PBEsol on HSE06 geometries run on theta-aluminum oxide, V_{O}-F_{O} pair, net charge 0, electron spin 1/2, host O sites with 3 bonds to Al averaging 1.83 Å and 3 averaging 1.79 Å, symmetry close to C1 finished: total net spin on aluminum atoms = 0.67 electrons, total net spin on fluorine atoms = 0.04 electrons, total net spin on oxygen atoms = 0.29 electrons
HSE06 ΔSCF on r2SCAN geometries run on hexagonal La2O3 in P-3m1, Sr on La's site next to a vacancy of O, charge -1, on the O site with 6 La at 2.73 Å, atom: O with 3 La at 2.33 to 2.40 Å and 1 Sr at 2.45 Å, 2.4 Å from the defect (remark: such values missed their lab check) finished: O 1s core-level shift relative to the same site in the perfect crystal = -0.37 eV, O 1s core-level binding energy shift relative to the average over O sites in the perfect crystal = -0.24 eV
PBEsol ΔSCF on r2SCAN geometries run on beta-Ga2O3 in C2/m, Be on Ga's site next to Ge on Ga's site, charge 0, on the Ga site with 4 O at 1.84 to 1.87 Å, atom: Ge with 4 O at 1.76 to 1.79 Å, part of the defect (remark: such values missed their lab check) finished: Ge 2p core-level binding energy shift relative to substitutional Ge on the Ga site in charge state +1 = -0.41 eV
rev-vdW-DF2 run on amorphous SiO2 with 4.1 OH per nm², band of the Si-O stretch of OH bonded to Si (mixed with the bend of OH bonded to Si; motion of the slab's own bonds; the higher in wavenumber of 2 such; one mode per cell) at the reacting site after the step O-H* + SiMe3(OMe) → O-SiMe2(OMe)* + CH4, 1.5 nm² cell (remark: such values missed their lab check in r2SCAN+rVV10; one small patch, and a learned potential made the glass; the product may have lower forms) finished: wave number (harmonic) = 976 cm⁻¹
r2SCAN+rVV10 run on PSG with a cation fraction P/(P + Si) of 1/9 (model Si₃₂P₄O₇₄), reaction Si-O + CH3OH → Si-OCH3 + H-O of one molecule with one Si-O bond, before reaction, molecule next to a 1.61 Å scissile bond chosen as representative, where the attacked silicon has 4 O ligands and the leaving oxygen binds 2 Si at 162° to the bond (remark: the glass is a bond-switching model) finished: partial charge of the attacked silicon from Bader analysis = 3.28 e, atoms-in-molecules (AIM) net charge of the leaving oxygen = -1.64 e, Bader effective charge of the O atom originating from the molecule = -1.18 e, Bader charge on the transferred H atom = 0.62 e
HSE run on zircon (ZrSiO₄), point defect N_{O}, net magnetization 1 μB (q = 0), 0 μB (q = -1) (remark: such values missed their lab check) finished: spectral width of the emission at T = 0 K (e⁻ capture, initial q = 0) = 0.61 eV, full width at half maximum of the emission band at 0 K for hole capture at charge -1 = 0.62 eV
rev-vdW-DF2 run on ClF3 adsorbed on bare Ta(110), coverage 0.81 per nm², reacted: split into Cl (on Ta) and 3 × F (on Ta), 3 Cl-F bonds opened (remark: the same calculation in r2SCAN+rVV10 missed its lab check) finished: reactive adsorption energy from the gas (negative if exothermic) = -14.78 eV
LAK on r2SCAN geometries run on amorphous multicomponent oxide with In, Ga and Zn cations in a mole ratio of 2:3:1, In atom (neighbours O at 2.03, 2.11, 2.11 and 2.12 Å; nearest metal Zn at 2.85 Å; 2.0 Å from the defect) at an O vacancy (charge +2; the missing O was bonded to 2 In, 1 Ga and 1 Zn; nearest metals In at 2.0 Å, Zn at 2.0 Å, In at 2.4 Å, Ga at 2.6 Å and Ga at 3.6 Å) (remark: such values missed their lab check, which had only other elements; a learned potential made the glass) finished: ¹¹⁵In nuclear quadrupole coupling constant (C_Q) = -292 MHz, quadrupole asymmetry parameter η = 0.60